* Ir₂Pt [Immm]: PET-OMAD-S (machine-learned potential) (remark: without LO-TO splitting) top optical phonon 165 cm⁻¹
* Ni₂SiY₂ [Immm]: PET-OMat-S (machine-learned potential) (remark: without LO-TO splitting) top optical phonon 330 cm⁻¹
* Cd₃SSe₃TeZn₂ [Cm], +2% [010] uniaxial strain: CHGNet 0.3.0+D3(BJ) (machine-learned potential) (remark: without LO-TO splitting) top optical phonon 238 cm⁻¹
* GaMoNi₂ [P4/mmm]: BEEF-vdW (remark: without LO-TO splitting) top optical phonon 238 cm⁻¹
* F₆MgSn [Fm3̄m], P = 4 GPa: GGA-PBEsol (remark: without LO-TO splitting) top optical phonon 681 cm⁻¹
* K3CrMo2O6 [C2/m]: PET-OMat-S (machine-learned potential) (remark: not the ground state; doubtful: it relaxed to a cell whose proportions differ from the given one's by over 8%; without LO-TO splitting) top optical phonon 493 cm⁻¹
* Cd2SnZn2Te5 [Imm2]: r²SCAN (remark: without LO-TO splitting) top optical phonon 168 cm⁻¹
* NbS₃SeW [P3m1]: rVV10 (remark: without LO-TO splitting) top optical phonon 394 cm⁻¹
* AlMoNiW [F4̄3m]: HSE (remark: without LO-TO splitting) top optical phonon 315 cm⁻¹
* Ag₂Sb [Fm3̄m]: AM05 (remark: without LO-TO splitting) top optical phonon 149 cm⁻¹
* RhW₄ [I4/m]: rev-vdW-DF2 (remark: without LO-TO splitting) top optical phonon 192 cm⁻¹
* AgGaY₂ [Amm2]: HSE03 (remark: without LO-TO splitting) top optical phonon 180 cm⁻¹